Computed values

Q: What does DLPNO-CCSD(T)/CBS//B3LYP-D4 plus ωB97M-V/SMD solvation give for the cleavage of the Si–O bond in Si(OH)3-OH by aqueous NH3 (3 extra explicit H2O, [etchant] = 1 M, associative pathway) (remark: this method missed its lab check)?
A: The Gibbs energy barrier at 25 °C (largest rise from the reactants or any minimum reached first) is 118.8 kJ/mol and the log10 of the Eyring rate per bond in s⁻¹ (25 °C, 1 mol/L of etchant) is -8.0.

Task: estimate the PBE0-D3(BJ)//ωB97X-D3(BJ) result for the gas-phase dissociative ionization e⁻ + RuMe2 → RuMe⁺ + CH3 + 2 e⁻ (remark: not checked against measurements; a ground state's spin is unsure).
Answer: thermochemical threshold energy at 0 K 9.74 eV

Task: estimate the BEEF-vdW on rev-vdW-DF2 geometries result for an ordered monolayer of the sulfonic acid C18H38O3S (R-SO3H → RSO3* + H*, R = octadecyl, H* on a surface anion) on bare (001)-oriented monoclinic HfO2 surface (remark: this kind of calculation missed its lab check; at one density or more, includes a rearrangement of the surface).
Answer: packing density with the lowest energy per molecule (out of 2.53 and 3.79) 2.53 molecules/nm²

Q: What does ωB97M(2)//PBE0-D3(BJ) give for the gas-phase reaction AlMe2(NEtMe) → AlMe2(NHMe) + C2H4 (remark: not checked against measurements)?
A: The reaction enthalpy at 298 K is 77.6 kJ/mol.

Task: estimate the rev-vdW-DF2//r2SCAN+rVV10 result for the reaction Sb(CH3)3(g) → Sb(CH3)2* + CH3* (dissociative adsorption) at two bonded surface atoms (bare Si and bare Si) on otherwise H-covered Si(110) (1.25 nm² cell) (remark: not checked against measurements).
Answer: adsorption energy before reaction (negative if bound) -1.15 eV and reaction energy (from the separated reactants to the product) -2.44 eV

Task: estimate the ωB97M-V//r2SCAN+rVV10 result for tricarbonyl(trimethylenemethane)ruthenium adsorbed on a full inhibitor layer of bis(dimethylamino)dimethylsilane (bound by SiMe2(NMe2)2 + H* → SiC4H12N* + C2H7N; 2.3 per nm²), less one molecule per cell, on hydroxylated (-111) surface of monoclinic ZrO2, with 4.5 bridging OH groups per nm² (1.33 nm² periodic slab model) (remark: not checked against measurements).
Answer: molecular adsorption energy (negative if bound) -1.08 eV

Q: What does r2SCAN meta-GGA give for a Zn atom (bonded to 4 O at 1.89 to 2.07 Å) in InGaZnO4 in a low-density amorphous state at 4.75 g/cm³ (quenched structure 7, no defects) (remark: such values missed their lab check; a learned potential made the glass)?
A: The quadrupole coupling C_Q of ⁶⁷Zn is 24.4 MHz and the field-gradient asymmetry η is 0.55.

Task: estimate the r2SCAN+rVV10 result for a 2-atom Al cluster on bare GaAs(110) (lowest flat-lying form) (remark: the flat form isn't level).
Answer: shortest Al-Al distance within the cluster 2.59 Å, shortest distance to a surface As atom 2.53 Å, net Bader charge on the cluster 1.36 e, net Hirshfeld spin moment on the cluster 0.0 μB and adhesion energy against the free cluster frozen in this shape (positive if bound) 3.53 eV

Q: What does r2SCAN ΔSCF on r2SCAN+rVV10 geometries give for a Si atom (in C3H7Si; bonded to C, and to 4 Mo of the surface) of reacted Si(nPr)Cl3 (split into C3H7Si (on Mo) and 3 × Cl (on Mo)) on uncovered (110) face of molybdenum (surface concentration Γ = 0.89 nm⁻²) (remark: not checked against measurements; other products may be lower)?
A: The core-level Si 2p3/2 binding-energy shift (relative to Si bonded to C and 3 Cl in gaseous Si(nPr)Cl3, after adding the adsorbate-free surface's work function) is -5.75 eV, the initial-state part of the Si 2p3/2 shift (relative to Si bonded to C and 3 Cl in gaseous Si(nPr)Cl3, after adding the adsorbate-free surface's work function) is -2.39 eV and the final-state (screening) part of the Si 2p3/2 shift (relative to Si bonded to C and 3 Cl in gaseous Si(nPr)Cl3, after adding the adsorbate-free surface's work function) is -3.36 eV.

Task: estimate the rev-vdW-DF2 result for CH2NH adsorbed on the Ru(10-15) surface.
Answer: shortest bond from adsorbate C to surface Ru 2.15 Å, shortest bond from adsorbate N to surface Ru 2.08 Å, longest C-H bond length within the adsorbate 1.10 Å, C-N bond length within the adsorbate 1.39 Å and N-H bond length within the adsorbate 1.02 Å

Q: What does RPBE+D4 give for the coincidence interface of Al3Sc(111) with two sheets of graphene (near-coincidence match of 3:16 surface cells, in-plane rotation 30°, misfit accommodated by straining graphene 1.8% and 1.8%) (remark: the same calculation in r2SCAN missed its lab check; an idealized interface)?
A: The work of adhesion is 0.31 J/m².

Q: What does scalar-relativistic r2SCAN give for an isolated Ar⁰–Sb⁰ atom pair (lowest electronic state found, interaction energy divided by the bare nuclear Coulomb repulsion) (remark: not checked against measurements)?
A: The screening function (0.25 Å apart) is 0.181, the screening function (0.3 Å apart) is 0.145, the screening function (0.35 Å apart) is 0.114, the screening function (0.4 Å apart) is 0.0915, the screening function (0.45 Å apart) is 0.0749 and the screening function (0.5 Å apart) is 0.0624.

Task: estimate the DFT (PBEsol) result for the band of the antisymmetric C-H stretch of CH3 bonded to C (12 modes per cell) at the reacting site after the step O-H* + Mo(NtBu)2(NMe2)2 → O-Mo(NtBu)2(NMe2)* + HNMe2 on α-cristobalite SiO2(101) with a single-silanol density of 4.9 nm⁻² (slab model with a cell area of 1.6 nm²) (remark: not checked against measurements; the product may have lower forms; rough, from few k-points).
Answer: infrared intensity (per cell, summed over both in-plane directions) 160 km/mol

Q: What does ωB97M-V/SMD//B3LYP-D4 give for the aqueous cleavage of the Si-N bond of Si(NH2)3-N(SiH3)2 (a cluster model of silicon nitride) by water (helped by H3PO4) (3 further explicit waters, etchant at 1 mol/L, associative path) (remark: this method missed its lab check)?
A: The electronic energy of the product complex relative to the separated reactants is -175.0 kJ/mol.

Task: estimate the PBEsol on HSE06 geometries result for the Ge vacancy in rutile GeO2 (charge 0, spin 1, about Cs symmetry, nucleus: Ge with 6 O at 1.73 to 2.17 Å, 2.96 Å from the atom with the most spin) (remark: a lower, rearranged state exists; the state is in doubt; the ground state is unsure; the isotropic part lacks core polarization).
Answer: isotropic ⁷³Ge hyperfine coupling a 4.31 MHz and axial ⁷³Ge hyperfine coupling b (A∥ = a + 2b) -0.46 MHz

Q: What does r2SCAN meta-GGA give for interstitial Sc in amorphous SiO2 (net charge +3, Fermi energy at midgap, cell average over ground-state sites) (remark: not checked against measurements; a learned potential made the glass)?
A: The solution energy (against bulk Sc) is 1.63 eV and the solution energy (against a free Sc atom) is -2.38 eV.

Q: What does HSE06-D3(BJ)//r2SCAN+rVV10 give for a neutral Si atom on Ga's site in bare GaAs(111)A-(2×2) (1.66 nm² simulation cell) (remark: r2SCAN+rVV10 missed its lab check)?
A: The segregation energy from the fifth atomic layer to the top atomic layer (negative if favourable) is -0.46 eV and the segregation energy from the fifth atomic layer to the third atomic layer (negative if favourable) is -0.24 eV.

Task: estimate the r2SCAN+rVV10 result for wurtzite AlN doped with 4.17% Gd on the cation sites (unstressed, disorder represented by a single Al46Gd2N48 quasirandom cell).
Answer: longitudinal sound speed along c at open circuit 10.33 km/s

Q: What does rev-vdW-DF2 give for CHOH* → CH* + OH* on the Si-terminated ZrSi2(021) surface (c < a < b) (remark: not checked against measurements)?
A: The reaction energy (each species adsorbed separately) is -2.05 eV.

Task: estimate the r2SCAN-D4/SMD//B3LYP-D4 result for the aqueous cleavage of the Si-N bond of Si(NH2)2F-NHSiH3 (a cluster model of silicon nitride) by F⁻ (1 further explicit water, etchant at 1 mol/L, associative path) (remark: this method missed its lab check; the change with temperature is unreliable; with so few waters the separated reactants lie too high, so the etchant seems too reactive; ωB97M-V's Si-N barriers are far below those from measured etch rates).
Answer: log10 of the Eyring rate per bond in s⁻¹ (80 °C, 1 mol/L of etchant) 0.5

Q: What does ωB97M-V/C-PCM//B3LYP-D4 give for silicon–hydrogen bond hydrolysis by liquid water for silicon modeled as a Si(SiH3)2(OH)-H cluster (associative reaction in pure water with 3 more waters included explicitly) (remark: this method missed its lab check; in ωB97M-V/SMD it lies below a neighboring minimum, so is no barrier from that side)?
A: The Gibbs energy of the first transition state relative to the separated reactants (Si-O forms and 2 H transfers, 25 °C) is 98.1 kJ/mol.

Task: estimate the rev-vdW-DF2 result for CH3C(CH3)O adsorbed on the Ir(111) surface (remark: this method missed its lab check on binding energies).
Answer: harmonic free energy of adsorption at 10 Pa (200 °C) 0.62 eV, harmonic free energy of adsorption at 10 Pa (300 °C) 0.91 eV and harmonic free energy of adsorption at 10 Pa (400 °C) 1.20 eV

Q: What does r2SCAN+rVV10 give for antipolar orthorhombic (Pbca) ZrO2 with La on 12.5% of the cation sites and Ta on 12.5% of the cation sites (stress-free, one quasi-random Zr24La4Ta4O64 cell)?
A: The mean Bader charge of La is 2.14 e, the mean Bader charge of Zr is 2.69 e, the mean Bader charge of Ta is 3.02 e and the mean Bader charge of O is -1.33 e.

Task: estimate the RPBE//rev-vdW-DF2 result for CNH* dissociation to CN* + H* over ε-TaN(10-11) with N termination (remark: not checked against measurements).
Answer: reaction energy (each species adsorbed separately) -0.73 eV